Computed values

According to TASK, an O vacancy near the interface of amorphous Al2O3 on cubic bixbyite In2O3(001) (4.8 Å into the bixbyite In2O3 from interface 2, at a site bonded to 4 In) (remark: one site in one model; shallow levels aren't counted) has a stable charge state with the Fermi level at the valence band maximum of bixbyite In2O3 of 2 e and a thermodynamically stable charge state q at EF = Ec of bixbyite In2O3 of 0.00 e.